compound	space group	theory	result
monoclinic ScPdAs	No. 11	r2SCAN	Sc 3d PDOS per atom integrated over occupied states 1.9; centre of gravity of the occupied Sc 3d states with respect to the Fermi energy -2.76 eV; Pd 4d PDOS per atom integrated over occupied states 9.2; centre of gravity of the occupied Pd 4d states with respect to the Fermi energy -3.68 eV; As 4s PDOS per atom integrated over occupied states 1.6; centre of gravity of the occupied As 4s states with respect to the Fermi energy -12.20 eV
MnCo2AuN	P4/mmm	r2SCAN	N 2p PDOS per atom integrated over occupied states 4.4; centre of gravity of the occupied N 2p states with respect to the Fermi energy -6.31 eV
tetragonal CuAuGa₂Te₄	No. 121	r2SCAN+rVV10	Ga 4p PDOS per atom integrated over occupied states 1.9; Te 5s PDOS per atom integrated over occupied states 1.7; centre of gravity of the occupied Te 5s states with respect to the Fermi energy -12.09 eV; Te 5p PDOS per atom integrated over occupied states 4.4; centre of gravity of the occupied Te 5p states with respect to the Fermi energy -3.60 eV
monoclinic WP₂O₇	No. 4	r2SCAN+U	W 5d PDOS per atom integrated over occupied states 3.5; W 5d-band center vs. VBM (occupied states) -4.02 eV; P 3p PDOS per atom integrated over occupied states 1.1; P 3p-band center vs. VBM (occupied states) -7.26 eV; O 2p PDOS per atom integrated over occupied states 5.0; O 2p-band center vs. VBM (occupied states) -4.88 eV